DFT results

rVV10 gives the (100) surface of ScZr3Si4 in Imm2 (9.5 Å film) an E_vac − EF of 4.2 eV.

PBE predicts that a 2D sheet of HfTiSSe3 in Pm (1 layer) (remark: doubtful) has a near-Fermi-level density of states (DOS, window half-width ≈ 0.2 eV) of 0.140 states/eV per atom.

PBE gives a neutral S vacancy in dihafnium sulfide in P6_3/mmc (24-atom cell, S-rich) a formation enthalpy of 4.1 eV.

HSE06 predicts that a Si substitutional on P in K4ZnP2 in R-3m (1 in 8) has a theoretical occupied-unoccupied gap of 0.769 eV and a maximum atom-resolved spin moment of 0.188 Bohr magnetons.

PBEsol gives the InAlAs2(10-10) surface in P-3m1 (6.7 Å film) (remark: doubtful) a near-Fermi-level density of states (DOS, window half-width ≈ 0.2 eV) of 0.384 states/eV per atom.

PBEsol predicts that a neutral Si vacancy (site 6 of 7) in CSi7 in P1 (under -0.75% of biaxial strain in the (001) plane (on the ordered crystal's own axes), 32-atom cell) has a near-Fermi-level density of states (DOS, window half-width ≈ 0.4 eV) of 0.217 states/eV per atom.

PET-OMAD-S (machine-learned potential) gives Sn substituting for Ga (site 2 of 4) in Ga6P5N in Cm (1 in 18) a ΔE_sub of 0.6 eV.

GFN1-xTB (tight binding) predicts that an As substitutional on S (site 2 of 4) in TiMoS4 in R3m (1 in 16) (remark: doubtful: it relaxed to a cell whose proportions differ from the given one's by over 8%) has a near-Fermi-level density of states (DOS, window half-width ≈ 0.4 eV) of 0.441 states/eV per atom.

r2SCAN predicts that an O substitutional on N in Mn3SnN in R-3m (1 in 6) has a near-Fermi-level density of states (DOS, window half-width ≈ 0.4 eV) of 0.410 states/eV per atom, a net spin magnetisation per cell of 0.000 Bohr magnetons and a maximum atom-resolved spin moment of 3.377 Bohr magnetons.

PET-OMat-S (machine-learned potential) predicts that the ZrNiSi2(100) surface in Pmn2_1 (7.7 Å film) has a surface energy per unit area of 1.4 J/m².

LDA predicts that the InGa4P5(010) surface in Cm (3.9 Å film) (remark: doubtful: it includes the strain energy of another functional's geometry) has a surface energy per unit area of 0.8 J/m².

PBE+SOC predicts that the MgAg2(001) surface in Immm (17.7 Å film) has an E_vac − EF of 3.9 eV.

PBE gives the β-InGaO3(100) surface (12.9 Å film) a surface energy per unit area of 0.4 J/m².

PBEsol gives a 2D sheet of Sn2GeSi3P6 a lattice constant a of 3.633 Å, a cell length b of 10.95 Å, a mean nearest-neighbor separation of 2.330 Å, a vertical height h between the lowest and highest atoms of 5.028 Å, an average bond length from Ge to its 4 closest atoms of 2.374 Å and an average bond length from Sn to its 4 closest atoms of 2.529 Å.

PBE+D3(BJ) gives ZrSnSe2Te2 in P2/m an average volume per atom of 29 Å^3/atom.

LDA+SOC gives a 2D sheet of niobium disulphide in R-3m (3 layers) a near-Fermi-level density of states (DOS, window half-width ≈ 0.2 eV) of 0.575 states/eV per atom.